DFT results

## bond-breaking step that turns adsorbed CH<sub>3</sub>CNCH<sub>3</sub> into adsorbed CH<sub>3</sub>NCCH<sub>2</sub> plus hydrogen adatom on Al/Ni-terminated NiAl(110)
optB88-vdW//rev-vdW-DF2 results
remark: the same calculation in rev-vdW-DF2 missed its lab check
activation barrier from the adsorbed reactant: 1.06 eV

## the reaction AlH(CH3)Br* → Al(CH3)Br* + H* on Al-terminated γ-TiAl(110)
RPBE//rev-vdW-DF2 results
activation barrier from the adsorbed reactant: 0.12 eV
energy of the transition state relative to the gas-phase reactant: -1.09 eV

## dissociation of adsorbed PF<sub>3</sub> into PF<sub>2</sub>* and F* on Si-terminated CoSi<sub>2</sub>(111)
optB88-vdW//rev-vdW-DF2 results
remark: the same calculation in rev-vdW-DF2 missed its lab check
activation barrier from the adsorbed reactant: 0.99 eV
energy of the transition state relative to the gas-phase reactant: -0.19 eV

## CH<sub>3</sub>N(CH<sub>3</sub>)CH<sub>2</sub>C(CH<sub>3</sub>)O_ad → CH<sub>3</sub>N(CH<sub>3</sub>)CHC(CH<sub>3</sub>)O_ad + H_ad on δ-Ni<sub>2</sub>Si (100) (Ni-terminated, axes b < a < c)
optB88-vdW//rev-vdW-DF2 results
remark: the same calculation in rev-vdW-DF2 missed its lab check
activation barrier from the adsorbed reactant: 0.90 eV
energy of the transition state relative to the gas-phase reactant: -1.16 eV